Calculated properties

* ordered Sc0.75In0.25N [Pm-3m], -1% uniaxial strain along [111]: PBEsol E_strain 1.329 meV atom⁻¹, uniaxial stress σ (positive in tension) -3.605 GPa
* F6GaInKNa [F-43m], +3% shear strain between [001] and [110]: r2SCAN E_strain 0.506 meV atom⁻¹, shearing stress 0.399 GPa
* HgMgO3Zn [P2/m], -1% uniaxial strain along [001]: r2SCAN E_strain 0.206 meV atom⁻¹, uniaxial stress σ (positive in tension) -0.558 GPa
* ReRh2 [Cmcm], -2% biaxial strain in the (010) plane: SevenNet-0 (machine-learned potential) E_strain 7.384 meV atom⁻¹, average in-plane stress (tensile positive) -4.145 GPa
* AlB3P4 [Cm], +0.8% biaxial strain in the (010) plane: r2SCAN E_strain 1.829 meV atom⁻¹, average in-plane stress (tensile positive) 2.772 GPa
* Cl6SnZr [R-3], +0.8% uniaxial strain along [0001]: PBEsol E_strain 0.116 meV atom⁻¹, uniaxial stress σ (positive in tension) 0.170 GPa
* Ga2Mg3O6 [R3m], -2.4% biaxial strain in the (0001) plane: r2SCAN E_strain 13.56 meV atom⁻¹, average in-plane stress (tensile positive) -8.572 GPa
* CaS2Sn [P4/mmm], -1.5% biaxial strain in the (001) plane: SevenNet-0 (machine-learned potential) E_strain 3.644 meV atom⁻¹, average in-plane stress (tensile positive) -1.649 GPa
* cubic Ca2Sn [Fm-3m], -2% uniaxial strain along [001]: BLYP+D3 E_strain 2.393 meV atom⁻¹, uniaxial stress σ (positive in tension) -1.123 GPa
* ClCsO6Ti [P312], -2.4% biaxial strain in the (0001) plane: PBEsol E_strain 13.73 meV atom⁻¹, average in-plane stress (tensile positive) -6.189 GPa
* Co3Cs2KSe6 [C2/m], -1.2% biaxial strain in the (100) plane: MACE-MPA-0 (machine-learned potential) E_strain 1.413 meV atom⁻¹, average in-plane stress (tensile positive) -0.838 GPa
* dolomite (C2CaMgO6), +1% uniaxial strain along [0001]: r2SCAN E_strain 0.177 meV atom⁻¹, uniaxial stress σ (positive in tension) 0.888 GPa